When the reaction I2* → 2 I* on Si-terminated MnP-type RhSi(011) (axes b < a < c) precovered with 8.8 Cl per nm² (1.58 nm² cell) is calculated with rev-vdW-DF2 (remark: the saddle has no imaginary mode on a rigid slab), the I-I distance in the transition state (breaking bond) is 3.05 Å, the net Bader charge on the adsorbate in the transition state is -0.05 e and the zero-point correction to the forward barrier is 0.00 eV.